Calculated properties

[r2SCAN + transition-state theory with r2SCAN vibrations] Al6Re (space group Cmcm), 0.2 at.% excess Al (remark: this method missed its lab check on diffusion in compounds; a lower path may exist): E_a of Al net-transport diffusivity (not tracer) at 300 °C, ∥ c = 1.62 eV, log10 of the mass-transport (non-tracer) diffusion coefficient of Al along the c axis in cm²/s at 100 °C = -23.9, log10 of the mass-transport (non-tracer) diffusion coefficient of Al along the c axis in cm²/s at 300 °C = -16.3, log10 of the mass-transport (non-tracer) diffusion coefficient of Al along the c axis in cm²/s at 400 °C = -14.1, pre-exponential factor of the net-transport (non-tracer) diffusion coefficient of Al along the c axis = 0.01 cm²/s, V_a of D_Al parallel to the c-axis (net-transport diffusivity, not tracer) = -0.30 atomic volumes
[RPBE//r2SCAN+rVV10] otherwise H-terminated diamond (111) surface, reaction H(g) + F* → HF(g) (abstraction by a radical) at a surface C atom, H bonded to a neighbouring C, A = 0.88 nm² per cell (remark: r2SCAN+rVV10 missed its lab check on barriers): surface reaction barrier from the adsorbed reactant, E_act = 0.62 eV, E_TS − E(separated reactants) = 0.66 eV, reverse reaction barrier relative to the adsorbed product state = 1.79 eV, energetic span of the reaction path, desorption included (largest rise from any state to a later one) = 0.66 eV
[DFT-r2SCAN] amorphous phase of In-Ga-Zn-O with 3:1:1 cation stoichiometry, O atom (bonded to 3 In and 1 Ga; 3.92 Å from the defect) at an O vacancy with one H 3.6 Å away (charge -1; as H on metal; the missing O was bonded to 3 In; the metals nearest to the vacant site are Ga at 1.7 Å, In at 1.7 Å, In at 2.3 Å, In at 3.1 Å and In at 3.1 Å) (remark: such values missed their lab check; a learned potential made the glass; it may ionize in a larger cell; metals trap two of the electrons, and in HSE06 such forms are almost never as stable as charge +1): ¹⁷O quadrupole coupling C_Q (eQV_zz/h) = 1.83 MHz, EFG asymmetry parameter η = 0.65
[DFT-HSE06] zircon-type hafnium orthosilicate, N_O-N_O, charge +1, spin 1/2, about C1 symmetry, nucleus: Si with 3 O at 1.60 to 1.61 Å and 1 N at 1.78 Å, 1.78 Å from the atom with the most spin (remark: a lower, rearranged state exists; the isotropic part lacks core polarization): smallest-magnitude principal value of the ²⁹Si hyperfine tensor = 20.6 MHz, ²⁹Si A-tensor principal component of second-largest magnitude = 22.6 MHz, largest-magnitude principal value of the ²⁹Si hyperfine tensor = 22.8 MHz
[DFT-r2SCAN] gallium(III) arsenide (space group F4̄3m, #216), manganese on the gallium site at the undissociated screw dislocation, Burgers vector 1/2⟨110⟩, line along ⟨110⟩, core structure: glide set, reconstructed with a double period, one defect per 16.0 Å of line (remark: this method missed its lab check in Si): E_b to the dislocation (q = -1, E_b > 0 attractive) = 0.47 eV, E_b to the dislocation (q = 0, E_b > 0 attractive) = 0.68 eV
[DFT-HSE06] α-quartz germanium oxide (space group P3₁21, #152), Y_Ge-Si_Ge, charge 0, spin 1/2, about C1 symmetry, nucleus: Y with 6 O at 2.04 to 3.06 Å, part of the defect, 2.48 Å from the atom with the most spin (remark: a lower, rearranged state exists): Voronoi spin population of the atom = -0.007 electrons, spin-up minus spin-down s occupation in the atom's PAW sphere = -0.001 electrons, N_p↑ − N_p↓ in the atom's PAW sphere = -0.003 electrons, d-orbital spin population in the atom's PAW sphere = -0.008 electrons
[r2SCAN+rVV10] wurtzite Zn₀.₆₇Mg₀.₃₃O(0001) film sandwiched between N-terminated HfN(111) electrodes under short-circuit conditions, thickness = 8 cation planes, lower-concentration cation in ordered zigzag chains, misfit strain applied to the rock-salt HfN electrodes, abrupt interfaces and a single domain assumed (remark: not checked against measurements): lower principal value of the electrode's lattice-mismatch strain when fitted to the film (positive if stretched) = 1.4 %, first principal strain ε_1 of the electrode lattice-matched to the film (tension positive) = 1.5 %
[r2SCAN ΔSCF on r2SCAN+rVV10 geometries] clean AlN(101̄0), surface N atom (bonded to 2 Al, and to Mo of the adsorbate; 0.2 Å above the adsorbate-free surface's top heavy atom) beside reacted MoF6 (split into F4Mo (on Al and N) and 2 × F (on Al)), adsorbed at a surface density of 1.08 × 10¹⁴ per cm² (remark: its lab check passed, but had no case like this; other products may be lower; less sure, as electrons probably drifted into a level that the hole pulls down): binding energy E_b of the nitrogen 1s level with respect to the vacuum level of the surface without adsorbates (calibrated to one measured line) = 402.94 eV, N 1s relative binding energy (substrate line set to zero) = 1.83 eV, N 1s core-level shift from the substrate line (final-state part only) = -0.73 eV
[G0W0@ωB97X-D3(BJ)//ωB97X-D3(BJ)] gaseous HfFCl3, name: trichlorofluorohafnium (remark: not checked against measurements): binding energy of occupied level 7 counted down from the HOMO, degenerate levels counted once = 16.4 eV, binding energy of occupied level 8 counted down from the HOMO, degenerate levels counted once = 25.1 eV, binding energy of occupied level 9 counted down from the HOMO, degenerate levels counted once = 36.3 eV
[DFT-HSE06] hexagonal molybdenum ditelluride, point defect Arᵢ (remark: this charge state isn't settled): nearest-neighbour distance d_NN of Ar (neighbour: Te), charge 0 = 2.96 Å
[DFT-HSE06] HZO (space group Pc, #7), Ta_Hf-Al_Hf, ordered alloy, lowest-energy configuration for each charge state (remark: not checked against measurements): relaxation volume for q = -1, E_F at the VBM = -3.7 Å^3, charge-state -1 relaxation volume, Fermi level pinned to the conduction band edge = -5.4 Å^3
[DFT-HSE06] amorphous gallium zinc oxide (Ga:Zn = 1:5 in atomic ratio) with interstitial hydrogen, 150-atom model no. 7, E_F = E_CBM, chemical potential from ½H₂ (remark: a learned potential made the glass; not checked against measurements): formation energy at the energetically preferred site for net charge -1, taking only the hydride form for the -1 state = 0.30 eV
[HSE06 on r2SCAN geometries] amorphous phase of In-Ga-Zn-O with 1:4:1 cation stoichiometry, H atom (neighbours Ga at 1.68 Å (which has 4 O), Zn at 1.86 Å (4 O); nearest O at 2.44 and 2.47 Å) at interstitial H (charge -1; as H on metal; nearest metals Ga at 1.7 Å, Zn at 1.9 Å, Zn at 2.6 Å, Ga at 3.1 Å and Ga at 3.3 Å) (remark: such values missed their lab check, which had only other elements; a learned potential made the glass; usually not the lowest form at this charge): ²H quadrupole coupling C_Q (eQV_zz/h) = 0.043 MHz, EFG asymmetry parameter η = 0.55
[r2SCAN-D4 on a saddle from the learned potential OrbMol-v2] the gas-phase oxidative addition RuH2(PF3)3 + SiH2Cl2 → RuH3(SiHCl2)(PF3)3 (remark: not checked against measurements; DFT didn't confirm this saddle): relative electronic energy of the singlet TS for step 2 of 2 (separated reactants taken as zero) = -119.7 kJ/mol
[ωB97X-D3(BJ)] transition state of the gas-phase abstraction SiH(N(CH3)2)3 + O → SiH(N(CH2)(CH3))(N(CH3)2)2 + OH, triplet pathway: abs(ν_imag) = 162 cm⁻¹, Hirshfeld partial charge summed over the first reactant's atoms = 0.05 e, spin density summed over the first reactant's atoms = 0.19
[HSE06 on r2SCAN geometries] 4H-SiC (P63mc) with a substitutional V concentration of 1.3×10²¹/cm³ (2.78% of Si lattice sites), neutral dopant in a periodic supercell, quasi-cubic site with 4 C neighbors, undoped r2SCAN lattice parameters, C_s site symmetry, without SOC (remark: not checked against measurements): calculated host bandgap before doping = 3.137 eV
[HSE06-D3(BJ)//r2SCAN+rVV10] β-ZrF₄(100) bearing one additional ZrF₄ unit, reaction Zr(acnac)2* + 2 F* → ZrF2(acnac)2(g) (acnac = 4-iminopent-2-en-2-olate) at the added Zr atom (originally bonded to 6 F), cell area 1.54 nm² (remark: not checked against measurements): desorption energy of the etching product = 3.04 eV
[DFT-HSE06] tetragonal hafnium dioxide, point defect In_Hf, using elemental reference phases for the atomic chemical potentials (remark: a hybrid suits this metal reservoir poorly; not checked against measurements): formation energy in the +1 charge state with the Fermi level at the valence band maximum = 6.26 eV
[HSE06 (partly with r2SCAN force constants) + T-matrix and Boltzmann transport] 4H-silicon carbide (space group P6₃mc, #186), point defect Cr_C, 4H polytype, quasi-cubic C site, neutral charge state with 2 unpaired electrons, Cr relaxed off-site into an interstitial–vacancy-like pair, defect concentration 1 × 10²⁰ cm⁻³ (remark: the same calculation in r2SCAN missed its lab check; leaves out scattering by the defect's spin or reorientation; from a small supercell, whose images affect the defect strongly): mode-averaged phonon-defect scattering rate at ν = 2 THz = 0.73 ns⁻¹, mode-averaged phonon-defect scattering rate at ν = 3 THz = 5.1 ns⁻¹, mode-averaged phonon-defect scattering rate at ν = 4 THz = 32 ns⁻¹, mode-averaged phonon-defect scattering rate at ν = 6 THz = 330 ns⁻¹, mode-averaged phonon-defect scattering rate at ν = 8 THz = 210 ns⁻¹, mode-averaged phonon-defect scattering rate at ν = 12 THz = 170 ns⁻¹
[PBEsol on r2SCAN geometries] interstitially incorporated K in amorphous Ni₅₀Ta₅₀, largest interstitial voids as initial sites, relaxed, arithmetic mean over sites (remark: the same calculation in r2SCAN missed its lab check; a learned potential made the glass; single hops understate the barrier to diffusion): single-hop diffusion barrier, easiest hop = 1.40 eV
[ωB97M-V//r2SCAN+rVV10] FeF3(01-12) at its fivefold site, reaction Fe* + 3 F* + Sn(acac)2(g) → Fe vacancy + FeF2(acac)(g) + SnF(acac)(g) at a top Fe atom (originally bonded to 5 F), 1.33 nm² cell (remark: r2SCAN+rVV10 missed its lab check on which materials etch): total reaction energy per atom removed = 3.69 eV
[DFT-HSE06] cubic boron arsenide (space group F4̄3m, #216), point defect Arᵢ: nearest-neighbour distance d_NN of Ar (neighbour: B), charge +1 = 1.87 Å, nearest-neighbour distance d_NN of Ar (neighbour: B), charge 0 = 1.83 Å
[r2SCAN+rVV10] β-Si3N4(0001) with 6.0 NH2 and 6.0 NH per nm², band of the Ru-C stretch of CH bonded to two C and Ru (mixed with the Ru-C stretch of C bonded to three C and Ru; one mode per cell) at the reacting site after the step N-H* + Ru(EtCp)(dmpd) → N-Ru(EtCp)* + Hdmpd (dmpd = 2,4-dimethylpentadienyl), 1.5 nm² cell (remark: such values missed their lab check in r2SCAN+rVV10; the product may have lower forms; less sure, as it couples to atoms that were held): ω_harm = 470 cm⁻¹, harmonic frequency ω of the deuterated analog (D for H) = 438 cm⁻¹
[ωB97M-V without VV10//ωB97X-D3(BJ)] gaseous Mg(SiMe3)2, name: bis(trimethylsilyl)magnesium (remark: not checked against measurements): mean electronic polarisability at zero frequency = 27.1 Å^3